Calculated properties

| Formula | Case | Theory | Remark | Result |
|---|---|---|---|---|
| organosilica glass (SiCOH) with Si:CH3 = 3:1 (model composition Si₃₀C₁₀O₅₅H₃₀) | one NH3 molecule, one amorphous cell, at the diffusion path's bottleneck, nearest atom 1.11 Å from its center in the gas-free matrix, minimum penetrant–matrix distance H–H 2.08 Å | r2SCAN on r2SCAN+rVV10 geometries | not checked against measurements; the glass is a bond-switching model; a lower path may be missing; the top is approximate, as no saddle converged | ETS − E_gas for permeation (TS: highest point of the easiest path through the glass, gas: free-gas reference state) 0.46 eV; migration barrier from the lowest-energy site to the highest saddle point on the most favorable path through the glass 0.78 eV |
| amorphous phase of GeS₂ | one CO molecule, at one cell's bottleneck, in a ring of 8 Ge and 8 S atoms, centred 2.48 Å from the nearest atom of the undisturbed glass, closest contact O to S 2.95 Å | r2SCAN on r2SCAN+rVV10 geometries | not checked against measurements; a learned potential made the glass | ETS − E_gas for permeation (TS: highest point of the easiest path through the glass, gas: free-gas reference state) 0.70 eV; migration barrier from the lowest-energy site to the highest saddle point on the most favorable path through the glass 0.74 eV |
| amorphous phase of GeSe₂ | one Ne atom, at one cell's bottleneck, in a ring of 10 Ge and 10 Se atoms, centred 2.53 Å from the nearest atom of the undisturbed glass, closest contact Ne to Se 2.77 Å | r2SCAN on r2SCAN+rVV10 geometries | not checked against measurements; a learned potential made the glass; the top is approximate, as no saddle converged | ETS − E_gas for permeation (TS: highest point of the easiest path through the glass, gas: free-gas reference state) 0.44 eV; migration barrier from the lowest-energy site to the highest saddle point on the most favorable path through the glass 0.49 eV |
| amorphous Zr2Al2O7 | one H2 molecule, at one cell's bottleneck, in a ring of 2 Al, 3 Zr and 5 O atoms, centred 1.23 Å from the nearest atom of the undisturbed glass, closest contact H to O 1.71 Å | r2SCAN+rVV10 | not checked against measurements; a learned potential made the glass; bonds of the glass change; for the intact gas, which may also react with the glass; one of the path's saddles is unconfirmed, so the barrier may be too low; a lower path may be missing | ETS − E_gas for permeation (TS: highest point of the easiest path through the glass, gas: free-gas reference state) 2.25 eV; migration barrier from the lowest-energy site to the highest saddle point on the most favorable path through the glass 1.89 eV; zero-point energy correction to the permeation barrier 0.18 eV |
| amorphous phase of SnO₂ | one H2O molecule | rev-vdW-DF2 on r2SCAN+rVV10 geometries | not checked against measurements; a learned potential made the glass; for the intact gas, which may also react with the glass; may be too low, as a cell with no path isn't counted; in some cells the barrier is only a lower bound for its path | barrier to permeation (highest point of the easiest path through the glass, relative to the free gas, median from one cell) 2.52 eV; barrier to diffusion (highest point of the easiest path through the glass, relative to the lowest site, median from one cell) 2.98 eV |
| amorphous phase of Hf₂Si₂O₅N₂ | one He atom, at one cell's bottleneck, in a ring of 2 Hf, 2 Si, 2 N and 2 O atoms, centred 1.84 Å from the nearest atom of the undisturbed glass, closest contact He to O 2.06 Å | r2SCAN on r2SCAN+rVV10 geometries | not checked against measurements; a learned potential made the glass | ETS − E_gas for permeation (TS: highest point of the easiest path through the glass, gas: free-gas reference state) 1.71 eV |
| amorphous phase of TiO₂ | one triplet O2 molecule, one amorphous cell, at the diffusion path's bottleneck, nearest atom 1.75 Å from its center in the gas-free matrix, minimum penetrant–matrix distance O–O 2.00 Å | rev-vdW-DF2 on r2SCAN+rVV10 geometries | not checked against measurements; a learned potential made the glass; bonds of the glass change; the search can miss sites where the gas takes an electron or reacts; what the saddle joins is unconfirmed; the gas is partly an ion, which semilocal DFT favours; some of the gas's spin passes to the glass; a lower path may be missing; the top is approximate, as no saddle converged | ETS − E_gas for permeation (TS: highest point of the easiest path through the glass, gas: free-gas reference state) 3.48 eV; migration barrier from the lowest-energy site to the highest saddle point on the most favorable path through the glass 2.50 eV |
| amorphous phase of InGaZnO₄ | one Kr atom, in the limiting constriction of one cell, whose centre lies 1.64 Å from the nearest atom of the undistorted network, shortest contact 2.60 Å for Kr···Zn | r2SCAN on r2SCAN+rVV10 geometries | not checked against measurements; a learned potential made the glass; bonds of the glass change; the gas only turns or shifts at the saddle; one of the path's saddles is unconfirmed, so the barrier may be too low; a lower path may be missing | ETS − E_gas for permeation (TS: highest point of the easiest path through the glass, gas: free-gas reference state) 5.33 eV; migration barrier from the lowest-energy site to the highest saddle point on the most favorable path through the glass 3.89 eV |
| amorphous phase of GeSe | one H2 molecule, at one cell's bottleneck, in a ring of 9 Ge and 4 Se atoms, centred 1.89 Å from the nearest atom of the undisturbed glass, closest contact H to Ge 2.56 Å | PBE0-D3(BJ) on r2SCAN+rVV10 geometries | not checked against measurements; a learned potential made the glass; a lower path may be missing | ETS − E_gas for permeation (TS: highest point of the easiest path through the glass, gas: free-gas reference state) 0.66 eV; migration barrier from the lowest-energy site to the highest saddle point on the most favorable path through the glass 0.70 eV |
| bond-switch-generated a-SiO₂ of normal density | one Xe atom, at one cell's bottleneck, in a ring of 8 Si and 8 O atoms, centred 2.06 Å from the nearest atom of the undisturbed glass, closest contact Xe to O 2.81 Å | PBE0-D3(BJ) on r2SCAN+rVV10 geometries | not checked against measurements; the glass is a bond-switching model | ETS − E_gas for permeation (TS: highest point of the easiest path through the glass, gas: free-gas reference state) 2.44 eV; migration barrier from the lowest-energy site to the highest saddle point on the most favorable path through the glass 2.71 eV |
| amorphous phase of As₂Se₃ | one HF molecule, in the limiting constriction of one cell, whose centre lies 2.06 Å from the nearest atom of the undistorted network, shortest contact 2.03 Å for H···Se | rev-vdW-DF2 on r2SCAN+rVV10 geometries | not checked against measurements; a learned potential made the glass; a lower path may be missing | ETS − E_gas for permeation (TS: highest point of the easiest path through the glass, gas: free-gas reference state) 0.22 eV; migration barrier from the lowest-energy site to the highest saddle point on the most favorable path through the glass 0.66 eV |
| amorphous GeO2 | one He atom, at one cell's bottleneck, in a ring of 6 Ge and 6 O atoms, centred 2.1 Å from the nearest atom of the undisturbed glass, closest contact He to O 2.43 Å | PBE0-D3(BJ) on r2SCAN+rVV10 geometries | not checked against measurements; a learned potential made the glass | ETS − E_gas for permeation (TS: highest point of the easiest path through the glass, gas: free-gas reference state) 0.20 eV; migration barrier from the lowest-energy site to the highest saddle point on the most favorable path through the glass 0.24 eV |
| amorphous Si₄₀O₇₀ (SiOₓ, x = 1.75) | one HF molecule | r2SCAN+rVV10 | not checked against measurements; the glass is a bond-switching model; in some cells one of the path's saddles is unconfirmed, so the barrier may be too low | median Ea for permeation (highest transition state on the easiest route through the glass vs. the free gas, n = 5 cells) 0.07 eV; gas permeation activation barrier with zero-point vibrational energy (free gas to the highest point on the easiest path through the amorphous matrix, median for 5 cells) 0.15 eV; median diffusion barrier over 5 cells (highest point on the lowest-barrier path through the glass, relative to the lowest-energy site) 0.56 eV; E_diff incl. ZPE (top of easiest path through the glass vs. lowest site, median of 5 cells) 0.56 eV |
| amorphous Na2Si2O5 | one H2 molecule, at one cell's bottleneck, in a ring of 2 Na, 3 Si and 5 O atoms, centred 1.74 Å from the nearest atom of the undisturbed glass, closest contact H to O 2.01 Å | r2SCAN on r2SCAN+rVV10 geometries | not checked against measurements; a learned potential made the glass; bonds of the glass change | ETS − E_gas for permeation (TS: highest point of the easiest path through the glass, gas: free-gas reference state) 0.70 eV; migration barrier from the lowest-energy site to the highest saddle point on the most favorable path through the glass 0.75 eV |
| Si₃₂P₄O₇₄ model of phosphosilicate glass with one phosphorus atom per eight silicon atoms | one Cl2 molecule, at one cell's bottleneck, in a ring of 9 Si, 1 P and 10 O atoms, centred 2.17 Å from the nearest atom of the undisturbed glass, closest contact Cl to O 2.72 Å | r2SCAN+rVV10 | not checked against measurements; the glass is a bond-switching model | ETS − E_gas for permeation (TS: highest point of the easiest path through the glass, gas: free-gas reference state) 1.13 eV; migration barrier from the lowest-energy site to the highest saddle point on the most favorable path through the glass 1.57 eV; zero-point energy correction to the permeation barrier 0.04 eV |
| amorphous phase of MgAl₂O₄ | one triplet O2 molecule, in the limiting constriction of one cell, whose centre lies 1.05 Å from the nearest atom of the undistorted network, shortest contact 2.02 Å for O···Al | rev-vdW-DF2 on r2SCAN+rVV10 geometries | not checked against measurements; a learned potential made the glass; bonds of the glass change; the search can miss sites where the gas takes an electron or reacts; for the intact gas, which may also react with the glass; what the saddle joins is unconfirmed; the gas is partly an ion, which semilocal DFT favours; some of the gas's spin passes to the glass; another electronic state may be lower; a lower path may be missing; the top is approximate, as no saddle converged | ETS − E_gas for permeation (TS: highest point of the easiest path through the glass, gas: free-gas reference state) 3.28 eV; migration barrier from the lowest-energy site to the highest saddle point on the most favorable path through the glass 1.84 eV |